Simulation summary

HgSb8Zn3 in P21, temperature: 300
functional: Boltzmann equation in r²SCAN+rVV10
lattice thermal conductivity (κ_xx + κ_yy + κ_zz)/3 at 300 K (r2SCAN, BTE): 2.53 W/m·K
κ_lat along the lowest-conductivity axis (T = 300 K, BTE, r²SCAN): 2.22 W/m·K
κ_L anisotropy (max/min) at 300 K from the r²SCAN phonon BTE: 1.22
r2SCAN Boltzmann-equation mean phonon linewidth relative to frequency at 300 K: 1.37 %
relative coherence contribution to the lattice thermal conductivity at 300 K (BTE, r2SCAN): 3.14 %

Al4As2O11 in R32, temperature: 300
functional: Boltzmann equation in r²SCAN+D4
lattice thermal conductivity (κ_xx + κ_yy + κ_zz)/3 at 300 K (r2SCAN, BTE): 11.99 W/m·K
κ_lat along the lowest-conductivity axis (T = 300 K, r2SCAN+rVV10): 6.56 W/m·K
κ_L anisotropy (max/min) at 300 K from the r²SCAN phonon BTE: 2.24
mean relative phonon linewidth at 300 K (dispersion-corrected r2SCAN): 1.1 %
relative coherence contribution to the lattice thermal conductivity at 300 K (BTE, r2SCAN): 2.94 %

2H-silicon carbide in P63mc, temperature: 300, grain: 20
functional: Boltzmann equation in r²SCAN
lattice thermal conductivity (κ_xx + κ_yy + κ_zz)/3 at 300 K (r2SCAN, BTE): 477.53 W/m·K
κ_lat along the lowest-conductivity axis (T = 300 K, BTE, r²SCAN): 428.95 W/m·K
κ_L anisotropy (max/min) at 300 K from the r²SCAN phonon BTE: 1.17
r2SCAN Boltzmann-equation mean phonon linewidth relative to frequency at 300 K: 0.13 %
relative coherence contribution to the lattice thermal conductivity at 300 K (BTE, r2SCAN): 0.01 %
mean phonon thermal conductivity κ_ph at 300 K and 20 nm grain size calculated with the r2SCAN functional: 34.4 W/m·K
experiment: SiC (hexagonal (listed as wurtzite), P63mc): thermal conductivity = 4.9 W/(cm K)

sulvanite-type copper vanadium telluride, temperature: 300, grain: 50
functional: Boltzmann equation in r²SCAN+rVV10
lattice thermal conductivity (κ_xx + κ_yy + κ_zz)/3 at 300 K (r2SCAN, BTE): 6.87 W/m·K
κ_lat along the lowest-conductivity axis (T = 300 K, BTE, r²SCAN): 6.87 W/m·K
κ_L anisotropy (max/min) at 300 K from the r²SCAN phonon BTE: 1.00
r2SCAN Boltzmann-equation mean phonon linewidth relative to frequency at 300 K: 0.76 %
relative coherence contribution to the lattice thermal conductivity at 300 K (BTE, r2SCAN): 0.74 %
average lattice thermal conductivity at 300 K for a grain size of 50 nm (r2SCAN+rVV10): 2.5 W/m·K